First-principles data

monoclinic Sn4IrRh2 [C2/m] | r²SCAN | interband ε2 at 0.5 eV: 27 | interband ε2 at 0.75 eV: 24 | interband ε2 at 1 eV: 21 | interband ε2 at 1.25 eV: 19 | interband ε2 at 1.5 eV: 18 | interband ε2 at 2 eV: 18